At the BEEF-vdW level, ScNb2Rh9 in P4/mmm shows an average DOS within approximately ±0.4 eV of the Fermi level of 0.837 states/eV per atom.